[PBEsol] MnCo2Ga3 [P4/mmm], (110) biaxial strain, ε = -2.4%: volume = 11.5 Å³ per atom
[MS0] K3Ca2F7 [I4/mmm]: volume = 18.3 Å³ per atom